Simulation summary

- tetragonal TiGeO$_4$ in I4$_1$md, neutral $\mathrm{V_{Ti}}$, simulation box of 48 atoms: r2SCAN-L (remark: doubtful) total spin magnetic moment of the cell 2.08 μ_B
- orthorhombic CaV$_2$O$_5$ in Pmmn, $\mathrm{W_{V}}$, 1/8 substitution: PBEsol (remark: doubtful) total spin magnetic moment of the cell 0.079 μ_B, highest spin moment of any atom 0.832 μ_B
- trigonal Ba$_3$SrNb$_2$O$_9$ in P$\bar{3}$m1, $\mathrm{Lu_{Ba}}$ (12-fold site), 1/9 substitution: HSE06 (remark: doubtful) total spin magnetic moment of the cell 0.500 μ_B, highest spin moment of any atom 0.062 μ_B
- tetragonal BaBr$_2$F$_8$ in I$\bar{4}$, neutral $\mathrm{V_{Br}}$, simulation box of 44 atoms: r²SCAN total spin magnetic moment of the cell 3 μ_B, highest spin moment of any atom 0.604 μ_B